First-principles data

Compound  Functional  Remark  Result
glassy YZrLaOx (Y:Zr:La = 36:35:29)  r²SCAN with HSE06's shift  a learned potential made the glass  computed Tauc gap 5.21 eV; refractive index at 633 nm 2.076
glassy Ge–As–Se–S (31 at.% Ge, 18 at.% As, 10 at.% Se and 41 at.% S)  r²SCAN+rVV10  a learned potential made the glass  density 3.610 g/cm³; Young's modulus 23.3 GPa; mean coordination 2.79; mean bond length 2.331 Å; formation energy -0.163 eV/atom
glassy ZnSnInGaOx (Zn:Sn:In:Ga = 29:27:24:20)  r²SCAN+rVV10  a learned potential made the glass  density 6.252 g/cm³; Young's modulus 112 GPa; mean coordination of the cations 5.17; mean bond length 2.046 Å; formation energy -1.77 eV/atom
amorphous Ti67Zr20Ta13 oxide  r2SCAN  a learned potential made the glass  static dielectric constant 26.7
glassy As–Sb–Se (13 at.% As, 34 at.% Sb and 53 at.% Se)  r²SCAN with HSE06's shift  a learned potential made the glass; this method failed a lab check: Tauc gap, between like materials  computed Tauc gap 1.25 eV
glassy As–Te (31 at.% As and 69 at.% Te)  r²SCAN with HSE06's shift  a learned potential made the glass  refractive index at 1550 nm 4.605
glassy Si₀.₈₉₂N₀.₁₀₈:H (17 at.% H, 2.329 g/cc)  r2SCAN  a learned potential made the glass  static dielectric constant 15.9
glassy Si-O-N (N/(N+O) = 0.5)  r2SCAN  a learned potential made the glass  static dielectric constant 5.96
glassy hafnium zirconium silicon oxide (Hf₀.₅₅Zr₀.₃₆Si₀.₀₉O₂)  r²SCAN+rVV10  a learned potential made the glass  density 7.471 g/cm³; Young's modulus 143 GPa; mean coordination of the cations 6.33; mean bond length 2.095 Å; formation energy -3.63 eV/atom
glassy silicon zinc oxide (Zn/(Si+Zn) = 0.05)  r²SCAN+rVV10  a learned potential made the glass  density 2.314 g/cm³; Young's modulus 62.8 GPa; mean coordination of the cations 3.96; mean bond length 1.629 Å; formation energy -2.91 eV/atom
amorphous Si76Ca24 oxynitride with 52% N  r²SCAN+rVV10  a learned potential made the glass  density 2.883 g/cm³; Young's modulus 132 GPa; mean coordination of the cations 4.54; mean bond length 1.957 Å; formation energy -2.05 eV/atom
glassy Si₀.₃₄₁C₀.₆₅₉:H (9 at.% H, 2.423 g/cc)  r²SCAN+rVV10  a learned potential made the glass  Young's modulus 198 GPa; mean bond length 1.791 Å; formation energy 0.375 eV/atom; pressure -0.71 GPa
glassy Ag–Sb–Te–Se (6 at.% Ag, 38 at.% Sb, 20 at.% Te and 36 at.% Se)  r²SCAN with HSE06's shift  a learned potential made the glass; this method failed a lab check: Tauc gap, between like materials  computed Tauc gap 0.928 eV
glassy Si–O (93 at.% Si and 7 at.% O, 2.470 g/cc)  r2SCAN  a learned potential made the glass  static dielectric constant 16.0
amorphous Hf93Ta7 oxide  r²SCAN with HSE06's shift  a learned potential made the glass  computed Tauc gap 5.27 eV; refractive index at 633 nm 2.102
glassy Sn-Ga-In-O (cation ratio Sn:Ga:In = 60:28:12)  r²SCAN with HSE06's shift  a learned potential made the glass  computed Tauc gap 2.36 eV; refractive index at 633 nm 2.045
glassy La-Al-O-N (cation ratio La:Al = 81:19, N/(N+O) = 0.1)  r²SCAN with HSE06's shift  a learned potential made the glass  computed Tauc gap 3.57 eV; refractive index at 633 nm 2.100
glassy LaSiHfSrOx (La:Si:Hf:Sr = 33:28:21:18)  r²SCAN+rVV10  a learned potential made the glass  density 5.665 g/cm³; Young's modulus 79.2 GPa; mean coordination of the cations 5.95; mean bond length 2.268 Å; formation energy -3.49 eV/atom
glassy ScHfAlOx (Sc:Hf:Al = 50:39:11)  r2SCAN  a learned potential made the glass  static dielectric constant 19.5
glassy Si-Mg-O-N (cation ratio Si:Mg = 71:29, N/(N+O) = 0.66)  r²SCAN with HSE06's shift  a learned potential made the glass  computed Tauc gap 4.81 eV; refractive index at 633 nm 1.889
glassy HfZrAlSiOx (Hf:Zr:Al:Si = 49:31:11:9)  r²SCAN with HSE06's shift  a learned potential made the glass  computed Tauc gap 5.31 eV; refractive index at 633 nm 2.041
glassy In–As–S (17 at.% In, 22 at.% As and 61 at.% S)  r²SCAN+rVV10  a learned potential made the glass  density 3.678 g/cm³; Young's modulus 25.7 GPa; mean coordination 3.01; mean bond length 2.446 Å; formation energy -0.292 eV/atom
glassy SiAlZrOx (Si:Al:Zr = 45:41:14)  r²SCAN+rVV10  a learned potential made the glass  density 3.027 g/cm³; Young's modulus 96.5 GPa; mean coordination of the cations 4.44; mean bond length 1.793 Å; formation energy -3.12 eV/atom
melt-quenched amorphous Co–Ta–B (82 at.% Co, 6 at.% Ta and 12 at.% B)  r2SCAN  a learned potential made the glass  density 9.433 g/cm³; mean coordination 12.2; mean bond length 2.465 Å; formation energy 0.0518 eV/atom